{"compound": "ZnMn4SSeTe3", "space_group": "No. 8", "method": "r2SCAN meta-GGA", "remark": "not the ground state", "minimum optical phonon frequency ω_min at the Γ point (imaginary modes negative) [1/cm]": 42.25}
{"compound": "GaAu2Sr", "space_group": "No. 166", "method": "GGA-PBEsol", "minimum optical phonon frequency ω_min at the Γ point (imaginary modes negative) [1/cm]": 60.48, "phonon-induced electrical resistivity parallel to the basal plane at room temperature [μΩ cm]": 14.05, "phonon-limited electrical resistivity ρc at room temperature [μΩ cm]": 83.09, "electron-phonon coupling strength λ": 0.705, "mean free path le of conduction electrons at room temperature [nm]": 6.250}
{"compound": "Li4NI", "space_group": "P4/nmm", "method": "PBEsol+D3(BJ)", "minimum optical phonon frequency ω_min at the Γ point (imaginary modes negative) [1/cm]": -267.2}
{"compound": "AuMoZr2", "space_group": "No. 225", "system": "+3% equibiaxial strain in (001)", "method": "DFT-LDA", "minimum optical phonon frequency ω_min at the Γ point (imaginary modes negative) [1/cm]": 124.6}
{"compound": "Ru2Si", "space_group": "Fm-3m", "method": "rev-vdW-DF2", "minimum optical phonon frequency ω_min at the Γ point (imaginary modes negative) [1/cm]": 191.3}
{"compound": "ScGa2N3", "space_group": "Imm2", "system": "on the lattice of ScIn2N3", "method": "GGA-PBEsol", "minimum optical phonon frequency ω_min at the Γ point (imaginary modes negative) [1/cm]": 137.8, "mean electronic dielectric constant ε∞": 7.327, "n∞ (orientational average)": 2.707}
{"compound": "PtRu4Ti3", "space_group": "No. 47", "method": "MACE-MPA-0 (machine-learned potential)", "minimum optical phonon frequency ω_min at the Γ point (imaginary modes negative) [1/cm]": 50.20}
{"compound": "Al4AsSe3", "space_group": "No. 139", "system": "at the lattice parameters of Al4AsS3", "method": "SevenNet-0 (machine-learned potential)", "minimum optical phonon frequency ω_min at the Γ point (imaginary modes negative) [1/cm]": 41.46}
{"compound": "CsClF2", "space_group": "C2/m", "method": "GGA-PBEsol", "minimum optical phonon frequency ω_min at the Γ point (imaginary modes negative) [1/cm]": 63.04, "mean electronic dielectric constant ε∞": 2.175, "n∞ (orientational average)": 1.475}
{"compound": "Al2Ag2La", "space_group": "No. 139", "method": "SevenNet-l3i5 (machine-learned potential)", "minimum optical phonon frequency ω_min at the Γ point (imaginary modes negative) [1/cm]": 75.06}
{"compound": "CuMgKSe2", "space_group": "No. 13", "method": "r2SCAN meta-GGA", "minimum optical phonon frequency ω_min at the Γ point (imaginary modes negative) [1/cm]": -39.16, "mean electronic dielectric constant ε∞": 4.391, "n∞ (orientational average)": 2.095}
{"compound": "ordered In0.75Al0.25As0.5Sb0.5", "space_group": "No. 35", "system": "uniaxial [010] strain of +1%", "method": "SevenNet-l3i5 (machine-learned potential)", "minimum optical phonon frequency ω_min at the Γ point (imaginary modes negative) [1/cm]": 41.48}